Computed values

At the RPBE//rev-vdW-DF2 level, Rh(100): N2* → 2 N* shows an activation barrier from the adsorbed reactant of 1.32 eV and an energy of the transition state relative to the gas-phase reactant of 1.41 eV. According to PBEsol on r2SCAN geometries, Sb migration by the interstitial mechanism in Ti2N in P42/mnm (remark: not checked against measurements) has a migration barrier (along [001]) of 0.75 eV, a migration barrier (in all three dimensions) of 2.28 eV and a solution energy at the highest saddle (against bulk Sb) of 6.40 eV. At the DD-PBE0 on HSE06 geometries level, C on Si's site next to Mg on Si's site in 4H-SiC in P63mc (4H polytype, charge -1, spin 1/2, on the quasi-cubic site of Si and the quasi-cubic site of Si, about C1 symmetry, nucleus: Si with 4 C at 1.86 to 1.93 Å, 1.93 Å from the atom with the most spin, mean of 2 alike) shows a net spin on the atom (in its Voronoi cell) of 0.006 electrons. At the HSE06 level, a single Cl-for-O substitution in an amorphous InGaZnO4 model obtained by cooling at 3 K ps⁻¹ (nearest neighbors of the original O atom: Ga (1.85 Å), Zn (1.96 Å), In (2.16 Å), In (2.38 Å)) (remark: a learned potential made the glass; not checked against measurements; one site in one model) shows a Fermi level, counted upwards from the conduction band minimum, at which the ion takes two electrons and parts into a neutral O vacancy and a distant ion (charge +1) of 0.31 eV. According to ωB97M-V//ωB97X-D3(BJ), gaseous Sc(NMe2)2(OH) (name: bis(dimethylamido)(hydroxo)scandium) has a N 2p share of the orbital emptied by vertical ionization of 71 %, a H 1s share of the orbital emptied by vertical ionization of 18 %, a Sc 3d share of the orbital emptied by vertical ionization of 6 % and a root-mean-square radius of the orbital emptied by vertical ionization of 1.6 Å. According to RPBE//r2SCAN+rVV10, the reaction O-Ru(C5H5)* + O3 → O-Ru(C5H5O3)* (oxidant's insertion; following O-H* + RuCp2 → O-Ru(C5H5)* + CpH; the grafted Ru is bonded to one O and one OH of the surface) on silanol-terminated SiO2(101) in the α-cristobalite structure, αOH = 4.9 OH/nm² (single silanols only) (1.63 nm² surface cell) (remark: not checked against measurements) has a reaction energy (from the separated reactants to the product) of -0.24 eV. At the HSE06 level, Cu_Ge in diamond-cubic germanium (at the measured lattice, charge -2, spin 1/2, about Cs symmetry, nucleus: Ge with 4 Ge at 2.45 to 2.46 Å, 4.1 Å from the atom with the most spin, mean of 2 alike) (remark: probably depends on the cell's size; sensitive to the k-mesh; the isotropic part lacks core polarization) shows a principal ⁷³Ge hyperfine value (smallest in size) of -4.84 MHz, a principal ⁷³Ge hyperfine value (middle in size) of -5.04 MHz and a principal ⁷³Ge hyperfine value (largest in size) of -10.7 MHz. According to DD-PBE0, diffusion of the pair of substitutional Ge and a vacancy on Si sites along the Σ5 (001) twist grain boundary in diamond-cubic Si (Q = 0) (remark: not checked against measurements) has a migration barrier (along [310]) of 2.11 eV, a migration barrier in the easiest direction minus the bulk's of 1.54 eV and a migration barrier in the easiest direction minus the bulk's, plus the segregation energy of -0.77 eV. At the ωB97M-V/SMD//B3LYP-D4 level, the aqueous cleavage of the Si-H bond of Si-H on the dimer of a nine-atom cage cut from Si(100) and capped with H (a cluster model of silicon) by acid hydrolysis with H3O⁺ (1 M etchant, +3 explicit H2O, direct reaction, no adduct formed) (remark: this method missed its lab check; probably too high, as the hydronium must stay beside the bond) shows a Gibbs energy barrier at 25 °C (largest rise from the reactants or any minimum reached first) of 175.3 kJ/mol, a log10 of the Eyring rate per bond in s⁻¹ (25 °C, 1 mol/L of etchant) of -17.9 and a log10 of the second-order Eyring rate constant per bond in L mol⁻¹ s⁻¹ (25 °C, dilute limit) of -17.9. According to RPBE + defect scattering theory, N at a vacancy of Pt near Pt on Al's site in platinum dialuminide in No. 225 (remark: not checked against measurements) has a residual resistivity in the dilute limit of 17.9 μΩ cm per at.%. At the DD-PBE0 on HSE06 geometries level, Mo on Al's site in alpha-Al2O3 in R-3c (charge -1, spin 1, about C3 symmetry, nucleus: Al with 6 O at 1.88 to 2.00 Å, 2.53 Å from the atom with the most spin) (remark: the isotropic part lacks core polarization) shows an isotropic ²⁷Al hyperfine coupling a of -9.68 MHz and an axial ²⁷Al hyperfine coupling b (A∥ = a + 2b) of 0.40 MHz. According to LAK on r2SCAN geometries, 3C-SiC (F-43m) with Zn on 6.25% of the Si sites (3.0×10²¹ cm⁻³) (periodic array of neutral dopants, at the undoped r2SCAN lattice, no spin-orbit coupling) (remark: not checked against measurements; its carriers are neither clearly free nor bound) has a magnetic moment per dopant of 1.98 μB, a magnetic moment on Zn of 0.19 μB and a magnetic moment on Zn's neighbors of 0.70 μB. According to PW6B95-D3(BJ) on a saddle from the learned potential OrbMol-v2, the gas-phase formation of PtH2(CO)2 and SiH3CH3 from PtH(CH3)(CO)2 and SiH4 via ligand exchange (remark: not checked against measurements; DFT didn't confirm this saddle) has a transition-state electronic energy relative to the separated reactants (singlet path, step 2 of 2) of 117.4 kJ/mol. According to r2SCAN+rVV10 on rev-vdW-DF2 geometries, an ordered monolayer of the carboxylic acid C13H23F3O2 (R-COOH → RCOO* + ½ H2, R = 12,12,12-trifluorododecyl) on pristine (0001) facet of Co (molecules packed at 3.81 per nm², 1 to a cell) (remark: not checked against measurements; uncertain by about 0.2 μB) has a change in the ferromagnetic slab's spin moment on coating of 0.4 μB per molecule. According to r2SCAN+rVV10 on rescaled rev-vdW-DF2 geometries, the Ga_Ru defect 0.3 Å below the Ru(10-11) surface (remark: the same calculation in rev-vdW-DF2 missed its lab check on pure metals) has a substitution energy (Ga taken from gaseous GaH3 minus 3/2 H2, Ru returned to solid Ru) of -3.05 eV and a segregation energy (from the like site 4.4 Å deep, negative if this site is favored) of -1.37 eV. According to PBEsol, randomly placed Zn atoms on Al sites in CuAl2 in I4/mcm (24.8 per 100 lattice sites, or 37% of the Al sites) has a typical distance from Zn to the nearest Zn of 2.75 Å, a typical distance from Zn to the nearest Cu of 2.55 Å, a typical distance from Zn to the nearest Al of 2.69 Å, a typical distance from Cu to the nearest Cu of 2.35 Å, a typical distance from Cu to the nearest Al of 2.53 Å and a typical distance from Al to the nearest Al of 2.72 Å. According to r2SCAN ΔSCF on r2SCAN+rVV10 geometries, a surface Ga atom (bonded to 3 O, and to Br of the adsorbate; 0.1 Å below the adsorbate-free surface's top heavy atom; Ga-O 1.81 to 1.87 Å, Ga-adsorbate Br 2.41 Å) beside reacted HBr (split into Br (on Ga) and H (on O)) on pristine β-Ga2O3(010) (adsorption density 0.73 nm⁻²) (remark: its lab check passed, but had no case like this; the surface is metastable, as it has a lower form; other products may be lower) has a core-level Ga 2p3/2 binding-energy shift (relative to the substrate's own line) of 0.91 eV, an initial-state part of the Ga 2p3/2 shift (relative to the substrate's own line) of 0.98 eV and a final-state (screening) part of the Ga 2p3/2 shift (relative to the substrate's own line) of -0.07 eV. At the PBEsol on r2SCAN geometries level, an P atom occupying an Ta site in amorphous Ta4N (sample mean, one value per site) (remark: not checked against measurements; a learned potential made the glass; some hops don't start from their lowest state; some hops end in hardly any well; sites were chosen for an easy hop of the host's atom) shows a barrier to hop into a neighbouring Ta vacancy of 1.66 eV. At the r2SCAN level, an O atom (bonded to 2 In and 2 Ga; 2.71 Å from the defect) at interstitial H (charge -1; as H on metal; nearest metals Ga at 1.6 Å, In at 2.3 Å, In at 3.0 Å, Ga at 3.4 Å and In at 3.5 Å) in amorphous oxide of In and Ga in the atomic ratio 3:1 (remark: such values missed their lab check; a learned potential made the glass; usually not the lowest form at this charge; includes a lasting rearrangement of the glass; the sign means little, as η is near 1) shows a quadrupole coupling C_Q of ¹⁷O of -2.47 MHz and a field-gradient asymmetry η of 0.93. At the rev-vdW-DF2 level, CH3OH* → CH3* + OH* on Al-terminated Ni2Al3(10-11) shows a C-O distance in the transition state (breaking bond) of 2.06 Å, a magnitude of the transition state's imaginary frequency (rigid slab) of 390 cm-1, a net Bader charge on the adsorbate in the transition state of -0.60 e and a zero-point correction to the forward barrier of -0.16 eV. At the r2SCAN on r2SCAN+rVV10 geometries level, a Cl atom (in C2H6ClSi; bonded to Si, and to Hf of the surface) of reacted SiMe2Cl2 (split into C2H6ClSi (on Hf and O) and Cl (on Hf)) on hydroxylated monoclinic HfO2 (-111) facet with 2.3 terminal OH and 2.3 μ-OH groups per nm² (adsorption density 0.76 nm⁻²) (remark: other products may be lower) shows a Bader charge of Cl (ground state) of -0.77 e, a Bader charge of Cl (with the core hole, counting its charge) of -0.02 e and an adsorbate's gain of Bader electrons with the core hole (which overstates the charge transfer) of 0.16. According to PBEsol ΔSCF on HSE06 geometries, an O atom (bonded to 1 Si at 1.69 Å, 1 Ga at 1.87 Å and 1 In at 2.33 Å; 3.0 Å from the defect's centre; 0.1 Å into the amorphous InGaZnO4 from the interface) at an O vacancy with added S (charge 0; 1.5 Å into the amorphous InGaZnO4 from the interface) in a stack of amorphous SiO2/amorphous InGaZnO4 heterostructure (remark: atoms' shifts narrowly missed their lab check; one small model of the interface) has a core-level O 1s binding-energy shift (relative to the mean line inside the amorphous InGaZnO4 without the defect) of 1.04 eV, an initial-state part of the O 1s shift (relative to the mean line inside the amorphous InGaZnO4 without the defect) of 0.30 eV and a final-state (screening) part of the O 1s shift (relative to the mean line inside the amorphous InGaZnO4 without the defect) of 0.74 eV. At the ωB97M-V/SMD//B3LYP-D4 level, the aqueous cleavage of the Si-Si bond of SiH(OSiH3)(SiH3)-SiH3 (a cluster model of silicon's native oxide) by F⁻ with NH4⁺ (3 more waters included explicitly, 1 mol dm⁻³ etchant with its components already associated, proceeds associatively) (remark: this method missed its lab check; the change with temperature is unreliable) shows a Gibbs energy barrier at 80 °C (largest rise from the reactants or any minimum reached first) of 83.1 kJ/mol and a log10 of the Eyring rate per bond in s⁻¹ (80 °C, 1 mol/L of preassociated etchant) of 0.6. According to ωB97X-D3(BJ), the oxidative addition reaction [Cu(acac)] + CH4 → [CuH(acac)(CH3)] in the gas phase (acac: acetylacetonate) has a Hirshfeld charge on the Cu in the first reactant of 0.41 e, a C-H distance (reacting bond in the second reactant) of 1.10 Å, a C-H Mayer bond order (reacting bond in the second reactant) of 1.00 and a Hirshfeld charge on the C in the second reactant of -0.17 e.